compound	symmetry	case	theory	remark	result
EtOH adsorbed on bare α-quartz SiO2(0001), closed by siloxane bridges	-	coverage 0.70 per nm², intact	RPA@PBEsol//r²SCAN+rVV10	not checked against measurements	E$_{ads}$ (negative for stable adsorption) -0.20 eV
bare Mo(110)	-	surface Mo atom (bonded to H and 10 Mo, and to C of the adsorbate; level with the adsorbate-free surface's top heavy atom; one of 3 alike) beside intact adsorbed Mo(C6H6)2, coverage 0.89 per nm²	r²SCAN on r²SCAN+rVV10 geometries	partly dissociated, with a bond stretched by over 18%; at best metastable, as a reacted form is lower	initial-state Bader charge of Mo (no core hole) 0.19 e; Bader charge of Mo with the core hole (hole charge included) -0.26 e; max–min spread in initial-state Mo 3d5/2 chemical shifts among like atoms 0.28 eV
180° domain wall of (100) orientation in HfO$_{2}$ in its polar orthorhombic Pca2_1 structure	-	with the tetragonal pattern kept and the polar layers in register, strained across the polar axis by 0% along a and +3% along b	LDA on r²SCAN+rVV10 geometries	not checked against measurements	domain wall energy per unit area 213.2 mJ/m²; barrier for rigid one-step wall motion, O staying in its cation tetrahedron 135.0 mJ/m²
Nb(110) with 0.8 F/nm² on the terrace	-	etch step *NbF2 + *F → NbF3(g) (the Nb is an adatom, and takes F from the terrace), 1.23 nm² cell	rev-vdW-DF2//r²SCAN+rVV10	not checked against measurements; the open-shell product is less sure	net reaction energy after product desorption 4.22 eV; E$_{des}$(product) 3.70 eV
Cu	Fm-3m	in shear on (110) along [001], other stresses relaxed	r2SCAN meta-GGA	-	frequency of the softest non-translational phonon mode in a small supercell under 14% shear strain (negative values denote imaginary modes) 2.00 THz; frequency of the softest non-translational phonon mode in a small supercell under 17.5% shear strain (negative values denote imaginary modes) 1.22 THz
non-crystalline In–Ga–Zn oxide with [In]:[Ga]:[Zn] = 4:2:3	-	O atom (bonded to 2 In and 1 Zn; 3.29 Å from the defect) at an O vacancy (charge +2; the missing O was bonded to 1 In, 1 Ga and 1 Zn; nearest metals Zn at 2.2 Å, In at 2.2 Å, Ga at 2.3 Å, Zn at 3.3 Å and In at 3.4 Å)	HSE06 on r²SCAN geometries	such values missed their lab check; a learned potential made the glass	¹⁷O C_Q 5.12 MHz
bare amorphous Al2O3	-	S atom (bonded to 2 H, and to Al of the surface; donating an H bond to O) of intact adsorbed H2S, coverage 0.90 per nm²	r²SCAN on r²SCAN+rVV10 geometries	one small patch, and a learned potential made the glass; at best metastable, as a reacted form is lower	initial-state Bader charge of S (no core hole) -0.07 e; Bader charge of S with the core hole (hole charge included) -0.12 e; Bader electrons gained by the adsorbate upon core-hole creation (overestimates the charge transfer) 0.20
H-terminated Ge(110) (apart from the reaction site)	-	band of the Ge-H stretch of GeH bonded to two Ge (one mode per cell) at the reacting site after the step GeH3* → GeH* + H2(g) (at two bonded surface atoms (Ge-GeH3 and Ge-H)), 1.4 nm² cell	r²SCAN+rVV10	the product may have lower forms	ω$_{harm}$ 1912 1/cm; anharmonicity-corrected wavenumber (Morse model) 1834 1/cm; harmonic wavenumber ν̃ of the deuterated analogue (D instead of H) 1361 1/cm